Simulation summary

TaAsO5 [#129] (under uniaxial strain of -3.6% in the [110] direction) was studied in optB88-vdW, where its cell volume per atom equals 13 Å3/atom.
RbCsAg3AuSb2 [#8] was studied in r2SCAN, where its cell volume per atom equals 38 Å3/atom.
Within PET-MAD-S 1.6+D3(BJ) (machine-learned potential), CsK2Rb2F5 [#12] is found to have a heat of formation of -3.0 eV atom⁻¹.
Within r2SCAN, TiCr2 [Fd-3m] (+3% biaxial strain in the (001) plane, other dimensions held) is found to have an average nearest-neighbour interatomic distance of 2.581 angstrom, a smallest first-neighbour distance of chromium of 2.449 angstrom and a longest Cr–X distance (X = first-shell neighbor) of 2.485 angstrom.
Within r2SCAN, anti-ThCr2Si2-type La2BiO2 is found to have an electronic density of states near the Fermi level (within about 0.2 eV) of 0.153 states/eV per atom.
SrAg2S2 [#164] was studied in r2SCAN, where its cell volume per atom equals 22 Å3/atom.
PdCo8 [#139] was studied in r2SCAN, where its lowest zone-center optical phonon frequency (negative if imaginary) equals 148.4 1/cm.
Within HSE06, NaMg2AlS4 [I-42m] is found to have a lowest zone-center optical phonon frequency (negative if imaginary) of 115.2 1/cm.
Within PET-OMAD-S (machine-learned potential), ZrZnAg [#107] is found to have a B_0 of 106 GPa.
AgTlSe2 [#166] was studied in HISS, where its lowest zone-center optical phonon frequency (negative if imaginary) equals -92.58 1/cm.
Within PBEsol, W3Mo5 [P4mm] is found to have a lowest zone-center optical phonon frequency (negative if imaginary) of 73.53 1/cm, a phonon-limited in-plane resistivity ρ_ab at room temperature of 5.732 μΩ-cm, a phonon-limited electrical resistivity ρ_c at room temperature of 7.239 μΩ-cm, an electron-phonon coupling parameter of 0.357 and an average distance an electron travels between collisions at room temperature of 13.20 nm.
Within r2SCAN+SOC, hexagonal Pd2Ge [#189] (ε_biax = +1% in the (0001) plane) is found to have a cell volume per atom of 15 Å3/atom.
Ba3TiSe5 [#140] was studied in PBEsol, where its elastic constant C13 equals 30.32 GPa, its elastic constant C33 equals 67.38 GPa, its elastic constant C44 equals 29.04 GPa, its ν_VRH equals 0.258, its longitudinal sound velocity v_l (polycrystalline) equals 3.537 km s⁻¹ and its speed of sound (shear waves, polycrystal) equals 2.020 km s⁻¹.
Within optB88-vdW, LaGa6Si [#123] (in the LaGa6Al lattice) (remark: doubtful) is found to have an electronic density of states near the Fermi level (within about 0.2 eV) of 0.391 states/eV per atom.
Sn2GeSi [#25] was studied in BLYP, where its electronic density of states near the Fermi level (within about 0.2 eV) equals 0.110 states/eV per atom.
MnFe2In [#225] was studied in PBEsol (remark: without LO-TO splitting), where its ω_max(Γ) equals 265 1/cm.